Computed values

| formula | symmetry | method | average distance from the Dy site to its 6 nearest neighbors [angstrom] |
|---|---|---|---|
| Dy2Si2O7 | C2/m | GGA-PBEsol | 2.266 |